Simulation summary

Calculations on the reaction Si-O + HCl → Si-Cl + H-O of one molecule with one Si-O bond in a-SiOₓ (x = 1.75, Si$_{40}$O$_{70}$ model) (one representative site, d(Si–O) = 1.63 Å, ∠Si–O–Si = 137°, attacked Si bound to 4 O, leaving O to 2 Si) with r2SCAN+rVV10 (remark: the glass is a bond-switching model) yield a ZPE(pre-reaction complex) − ZPE(free molecule) − ZPE(empty glass) of 0.05 eV and a ΔE$_{ZPE}$ for the reaction (starting from the free gas and the empty glass) of 0.15 eV.
With HSE06 hybrid DFT, we obtain for the point defect $\mathrm{Au_{Ge}}$ in diamond-cubic germanium (Fd$\bar{3}$m, cubic) (at the measured lattice, charge -2, spin 1/2, about Cs symmetry, nucleus: Ge with 3 Ge at 2.41 to 2.46 Å and 1 Au at 2.42 Å, 3.89 Å from the atom with the most spin, mean of 2 alike) (remark: sensitive to the k-mesh; the isotropic part lacks core polarization) a ⁷³Ge principal hyperfine coupling constant of smallest magnitude of -14.5 MHz, a ⁷³Ge hyperfine principal value A$_2$ (ordered by magnitude) of -15.1 MHz and a germanium-73 hyperfine interaction along the principal axis of strongest coupling of -22.1 MHz.
With r2SCAN+rVV10 on rev-vdW-DF2 geometries, we obtain for an ordered monolayer of the phosphonic acid C12H27O3P (R-PO(OH)2 → RPO3H* + ½ H2, R = dodecyl) on clean Al(111) (molecules packed at 4.15 per nm², 2 to a cell) (remark: not checked against measurements; a thicker slab binds a little more weakly) an energy change per molecule on reaction of the gas with the uncoated surface (negative if energy is released) of -3.39 eV.
With rev-vdW-DF2, we obtain for the band of the O-H stretch of hydrogen-bonded OH bonded to two Al and Ru (the lower in wavenumber of 2 such; one mode per cell) at the reacting site after the step O-H* + RuCp2 → O-Ru(C5H5)* + CpH on surface-hydroxylated α-Al$_2$O$_3$(0001) with bridge-bonded OH at an areal density of 15.3 nm⁻² (computational cell 1.4 nm² in area) (remark: not checked against measurements; the product may have lower forms) an IR intensity per cell from the dynamic dipole normal to the surface of 12 km/mol.
Calculations on brittle cleavage parallel to the (0001) crystallographic plane of AlTi$_2$C (P6$_3$/mmc, hexagonal) (MAX phase, cleaved between atomic planes 2.28 Å apart, Ti-terminated on one side and Al-terminated on the other) with RPBE on rescaled r2SCAN geometries (remark: not checked against measurements) yield a relaxed work of separation W$_{sep}$ in the 1×1 surface cell (both surfaces combined) of 3.50 J m-2, a rigid decohesion energy (sum over both surfaces, no relaxation) of 3.52 J m-2 and a peak cohesive stress in unrelaxed cleavage, approximated by the stress at r2SCAN's peak-stress opening of 23.6 GPa.
With RPBE ΔSCF on r2SCAN+rVV10 geometries, we obtain for an F atom (bonded to 3 Ru of the surface) of reacted SF4 (split into F3S (on Ru) and F (on Ru)) on bare Ru(0001) (coverage 0.99 per nm²) (remark: not checked against measurements; other products may be lower) a ΔE$_B$(F 1s) + Φ(adsorbate-free surface), relative to the average over 4 F bonded to S in gaseous SF$_4$ of -5.72 eV.
With binary-encounter-Bethe (BEB) theory on G0W0 levels//ωB97X-D3(BJ), we obtain for gaseous tBuNHNH2 (name: tert-butylhydrazine) (remark: not checked against measurements) a total EI cross section (10 eV) of 0.109 Å², a total EI cross section (12 eV) of 0.603 Å², a total EI cross section (15 eV) of 2.24 Å², a total EI cross section (20 eV) of 5.99 Å², a total EI cross section (30 eV) of 11.6 Å² and a total EI cross section (50 eV) of 16.2 Å².
Calculations on a near-interface Ga dangling bond (3 × N back bonds) with NH$_2$ added, SiO$_2$ on polar GaN faces (interface 1 (SiO$_2$ on Ga-polar GaN(0001)), 0.7 Å into the GaN) with HSE06 hybrid DFT (remark: one site in one model; the site was built around H, so may be tight; a lower structure may be missing; its depth differs with its charge; not checked against measurements) yield a binding energy (positive if bound) relative to a free NH$_2$ radical, charge +1 before and after of 1.41 eV.
With PBEsol on HSE06 geometries, we obtain for the point defect $\mathrm{Zn_{Si}}$ in 3C-carborundum (3C polytype, charge -1, spin 1/2, about C3v symmetry, nucleus: Si with 4 C at 1.88 to 1.89 Å, 3.43 Å from the atom with the most spin, mean of 3 alike) a Voronoi atomic spin population ρ of 0.000 electrons.
Calculations on Cr substituting for Ga at an a-type threading edge dislocation (TED) in gallium(III) nitride (P6$_3$mc, hexagonal) (Burgers vector 1/3⟨11-20⟩, line along [0001], glide plane (1-100), core structure: 8 ring, one defect per 10.4 Å of line) with r2SCAN meta-GGA yield a distance between chromium and its closest atom in the bulk, charge +1 of 1.88 angstrom, a net charge on the chromium atom from Löwdin population analysis, for the bulk defect with total charge +1 of 1.35 e and a Hirshfeld-projected atomic moment of chromium in the bulk for defect charge +1 of 1.85 μB.
Calculations on gaseous thiophene with G0W0@ωB97X-D3(BJ)//ωB97X-D3(BJ) yield a binding energy of occupied level 7, counted from the highest, with levels of like energy grouped of 14.4 eV, a binding energy of occupied level 8, counted from the highest, with levels of like energy grouped of 17.3 eV and a binding energy of occupied level 9, counted from the highest, with levels of like energy grouped of 18.5 eV.
With r2SCAN meta-GGA, we obtain for an In atom (with a share of the trapped electrons; neighbours O at 2.11, 2.21, 2.23, 2.37 and 2.38 Å; nearest metal In at 2.80 Å; 4.42 Å from the defect) at an O vacancy holding one H (charge -1; as H on metal; the missing O was bonded to 3 In and 1 Ga; nearest metals Ga at 2.0 Å, In at 2.3 Å, In at 2.3 Å, In at 2.4 Å and Ga at 2.8 Å) in amorphous In-Ga-Zn-O (In:Ga:Zn = 2:3:1) (remark: a learned potential made the glass; it may ionize in a larger cell; metals trap two of the electrons, and in HSE06 such forms are almost never as stable as charge +1; includes a lasting rearrangement of the glass) a gain ΔN$_s$ in sphere-integrated s-state occupation, referenced to the same atom in the defect-free system of 0.12.
With GGA-PBEsol, we obtain for Bi segregated at the Σ9 (114)[1$\bar{1}$0] symmetric tilt grain boundary in fcc Cu (one segregated atom for every 1.08 nm² of boundary) (remark: the same calculation in r2SCAN missed its lab check) a minimum segregation energy over all sites, relative to a substitutional site in bulk Cu (negative if bound) of -1.00 eV.
Calculations on the point defect $\mathrm{Co_{Ti}}$ in tetragonal strontium titanium oxide (charge 0, spin 1/2, about C1 symmetry, nucleus: Ti with 6 O at 1.89 to 2.04 Å, 3.89 Å from the atom with the most spin) with PBEsol on HSE06 geometries (remark: some of the distortion may be the host's own) yield a Voronoi atomic spin population ρ of -0.003 electrons.
Calculations on a-In-Ga-Mg-O (In:Ga:Mg = 1:1:1) containing an H_i defect (averaged over sites) with DD-PBE0 (remark: a learned potential made the glass; not checked against measurements; some of its traps are shallow in r2SCAN, and may ionise in a larger cell) yield an energy difference at charge -1 (hydroxyl next to two trapped electrons minus hydride) of -0.45 eV.
Calculations on a Si atom (bonded to 4 O at 1.58 to 1.73 Å; 2.6 Å from the defect's centre; 0.7 Å into the amorphous SiO2 from the interface) at an O vacancy (charge +2; 1.9 Å into the amorphous SiO2 from the interface) in a stack of monoclinic HfO2(001) on amorphous SiO2 with PBEsol ΔSCF on HSE06 geometries (remark: atoms' shifts narrowly missed their lab check; one small model of the interface; includes a wider rearrangement of the stack; the frozen core made Si's shifts 12% too large in test molecules) yield a contribution of final-state screening to the silicon 2p XPS shift compared with the same atom without the defect of -0.06 eV.